gaseous AsH2(NHtBu) (name: (tert-butylamino)arsine) was studied in binary-encounter-Bethe (BEB) theory on G0W0 levels//ωB97X-D3(BJ) (remark: not checked against measurements), where its electron-impact ionization rate coefficient (Maxwellian electrons, kT = 2 eV) equals 5.3e-16 m³/s, its electron-impact ionization rate coefficient (Maxwellian electrons, kT = 3 eV) equals 4.2e-15 m³/s, its electron-impact ionization rate coefficient (Maxwellian electrons, kT = 5 eV) equals 2.7e-14 m³/s and its electron-impact ionization rate coefficient (Maxwellian electrons, kT = 10 eV) equals 1.4e-13 m³/s.
An N atom (in a molecule with no bond to the surface; bonded to 2 C and Si) of intact adsorbed SiH3(NiPr2) on pristine Ir(111) (θ = 0.98 nm⁻²) was studied in PBEsol ΔSCF on r²SCAN+rVV10 geometries (remark: not checked against measurements; at best metastable, as a reacted form is lower), where its core-level N 1s binding-energy shift (relative to N bonded to 2 C and Si in gaseous SiH3(NiPr2), after adding the adsorbate-free surface's work function) equals -0.67 eV.
Within r²SCAN+rVV10, the reaction Si-CH3 + CH3OH → Si-OCH3 + CH4 of one molecule with one Si-CH3 bond in amorphous porous organosilicate (SiCOH) with a 2:3 molar ratio of methyl groups to silicon (Si$_{27}$C$_{18}$O$_{45}$H$_{54}$ structural model) (at one 1.85 Å bond picked for a low product, with the attacked Si bonded to 3 O and 1 C, and the leaving C to 3 H and 1 Si at angles of 111°, 111° and 112° to the bond, in the product) (remark: the glass is a bond-switching model) is found to have a distance from the attacked Si to the molecule's O of 1.62 Å.
Within transition-state theory on rev-vdW-DF2//r²SCAN+rVV10, the reaction O-H* + SiH3Cl → O-SiH3* + HCl (first ligand exchange) on (101) surface of α-cristobalite SiO$_2$ with 4.9 Q³ silanols per nm² (computational cell spanning 1.63 nm^2) (remark: r2SCAN+rVV10 missed its lab check on barriers) is found to have a log10 of the rate of crossing the barrier in s⁻¹ (from the gas at 1 Torr, per free site, 100 °C) of -5.7, a log10 of the rate of crossing the barrier in s⁻¹ (from the gas at 1 Torr, per free site, 200 °C) of -4.3, a log10 of the rate of crossing the barrier in s⁻¹ (from the gas at 1 Torr, per free site, 300 °C) of -3.3, a log10 of the rate of crossing the barrier in s⁻¹ (from the gas at 1 Torr, per free site, 400 °C) of -2.6, a log10 of the rate constant of crossing the barrier in s⁻¹ (from the adsorbed state, 100 °C) of 0.9 and a log10 of the rate constant of crossing the barrier in s⁻¹ (from the adsorbed state, 200 °C) of 3.1.
Within r²SCAN+rVV10, the reaction H(g) + CH3* → CH2* + H2(g) (abstraction by a radical) at a surface Si atom on 3C-SiC(001) (2×1), H-covered apart from the site (neighbouring Si atom carrying H, lateral cell area 1.52 nm²) (remark: not checked against measurements) is found to have a reaction energy (from the separated reactants to the separated products) of -0.40 eV, a reaction energy (from the separated reactants to the adsorbed products, before desorption) of -0.44 eV and a desorption energy of the gaseous product of 0.04 eV.
Within r²SCAN+rVV10 with HSE06 band edges, copper substituting for germanium (Cu$_{\mathrm{Ge}}$) in ordered GeSe$_{0.25}$S$_{0.75}$ (space group No. 2) (ordered alloy, host site 2i (neighbors: 2 × S, 1 × Se, ⟨d⟩ = 2.48 Å)) (remark: a charge may not be stable; this method missed its lab check) is found to have a lowest stable charge of -3 e.
a free-standing HfO$_2$ slab (parent phase: tetragonal P42/nmc, orientation: (101), cation layers: 6) (bare surfaces, dopants in the second cation plane, 1 Nb_Hf and 1 N_O per 45 Å² cell, indexing cell 3.6 × 3.6 × 5.2 Å) was studied in r²SCAN+rVV10 (remark: not checked against measurements; the doped film is only metastable), where its mean change on doping in the bond vectors of cation layer 1 (counted from the face near the dopants) equals 0.27 Å, its mean change on doping in the bond vectors of cation layer 2 (counted from the face near the dopants) equals 0.16 Å, its mean change on doping in the bond vectors of cation layer 3 (counted from the face near the dopants) equals 0.09 Å, its mean change on doping in the bond vectors of cation layer 4 (counted from the face near the dopants) equals 0.04 Å, its mean change on doping in the bond vectors of cation layer 5 (counted from the face near the dopants) equals 0.02 Å and its mean change on doping in the bond vectors of cation layer 6 (counted from the face near the dopants) equals 0.01 Å.
An O atom (bonded to 3 Al at 1.78 to 2.06 Å; 2.2 Å from the defect's centre; 5.4 Å into the amorphous Al2O3 from the other interface) at interstitial H (charge +1; 4.2 Å into the amorphous Al2O3 from the interface) in a stack of bixbyite In$_2$O$_3$(001) capped with amorphous Al$_2$O$_3$ was studied in r²SCAN ΔSCF on HSE06 geometries (remark: atoms' shifts narrowly missed their lab check; one small model of the interface; includes a wider rearrangement of the stack; includes this model's interface dipole), where its core-level O 1s binding-energy shift (relative to the mean line inside the bixbyite In2O3 without the defect) equals 1.52 eV.